| Formula | Symmetry | Case | Functional | Remark | Result |
|---|---|---|---|---|---|
| InGeBr3 | R-3 | - | PBEsol | - | a 7.140 Å; c-axis lattice parameter 22.18 Å; density 4.346 g/cc; average nearest-neighbour interatomic distance 2.839 Å; shortest nearest-neighbor distance 2.760 Å |
| K2NiF4-type calcium orthosilicate | - | substitutional Pd on the Ca site, Pd doping level: 25% | HSE06 | - | a 3.638 Å; c-axis lattice parameter 11.48 Å; average nearest-neighbor distance at the 9-coordinate dopant site 2.530 Å; volume change per atom 2.173 % |
| rhombohedral Co3Cu4 | R3m | - | r²SCAN | - | a 2.492 Å; c-axis lattice parameter 43.62 Å; density 9.151 g/cc; average nearest-neighbour interatomic distance 2.472 Å; shortest nearest-neighbor distance 2.422 Å |
| L12 Pt3Ag | Pm-3m | Ti substituting for Ag, 1 in 8 | r²SCAN | - | a 3.962 Å; average nearest-neighbor distance at the 12-coordinate dopant site 2.756 Å; volume change per atom -0.418 % |
| Cr3Si-type Mo3Al | - | substitutional Sn on the Mo site, sublattice concentration 1/24 | r²SCAN | - | a 4.969 Å; average nearest-neighbor distance at the 14-coordinate dopant site 2.925 Å; volume change per atom 1.393 % |
| stannite Cu2HgSiTe4 | I-42m | substitutional Mo on the Si site, sublattice concentration 1/5 | HSE06 | - | a 6.163 Å; c-axis lattice parameter 11.96 Å; average nearest-neighbor distance at the 4-coordinate dopant site 2.622 Å; volume change per atom 0.640 % |
| trigonal TaMoS2Te2 | P3m1 | substitutional As on the S site (site 2 of 4), sublattice concentration 1/12 | rVV10 | - | a 3.483 Å; c-axis lattice parameter 26.54 Å; average nearest-neighbor distance at the 3-coordinate dopant site 2.638 Å; volume change per atom 0.340 % |
| hexagonal Co3Si | P63/mmc | substitutional Li on the Si site, Li doping level: 25% | r²SCAN | doubtful: the cells may be in different spin or electronic states, so their differences needn't come from the stated change | a 4.912 Å; c-axis lattice parameter 4.071 Å; average nearest-neighbor distance at the 12-coordinate dopant site 2.474 Å; volume change per atom 4.982 % |
| trigonal Mg3Nb6O11 | P-3m1 | substitutional Ge on the Mg site (6-fold site), sublattice concentration 1/6 | r²SCAN | - | a 6.040 Å; c-axis lattice parameter 7.593 Å; average nearest-neighbor distance at the 6-coordinate dopant site 2.202 Å; volume change per atom 1.405 % |
| AlB2-type tantalum diboride | - | substitutional Y on the Ta site, Y doping level: 6.25% | r²SCAN | - | a 3.099 Å; c-axis lattice parameter 3.335 Å; average nearest-neighbor distance at the 12-coordinate dopant site 2.485 Å; volume change per atom 1.476 % |
| monoclinic Mn2Fe3Co4Ni3 | Cm | - | PBEsol | doubtful | a 12.77 Å; unit-cell parameter b 2.450 Å; c-axis lattice parameter 8.194 Å |
| rhombohedral Sc5N4 | R-3m | substitutional P on the N site (site 1 of 2), P doping level: 6.25% | r²SCAN | - | a 3.241 Å; c-axis lattice parameter 39.63 Å; average nearest-neighbor distance at the 6-coordinate dopant site 2.426 Å; volume change per atom 3.235 % |